DFT results

When the N-Mg pair (NO–MgZr) in monoclinic zirconium oxide (charge +2, spin 1/2, on the O site with 3 Zr at a mean 2.09 Å, about C1 symmetry, nucleus: Zr with 6 O at 2.00 to 2.30 Å and 1 N at 2.63 Å, 2.63 Å from the atom with the most spin) is calculated with PBEsol on HSE06 geometries (remark: the isotropic part is numerically unsure by about 3 MHz; the isotropic part lacks core polarization), the isotropic ⁹¹Zr hyperfine coupling a is 10.2 MHz.